DFT results

When CuGeSiP<sub>3</sub> (Cm) (under biaxial strain of -1.5% in the (100) plane) is calculated with r²SCAN, the density of states within about 0.4 eV of the Fermi energy is 0.159 states/eV per atom, the E<sub>strained</sub> − E<sub>unstrained</sub> is 5.528 meV per atom and the avg. in-plane stress (+ = tension) is -3.095 GPa.
We ran evGW0@r2SCAN on PdSiSe<sub>3</sub> (C2/m) (uniaxial strain ε = -2% along [100]) and found that its calculated electronic band gap is 2.1 eV.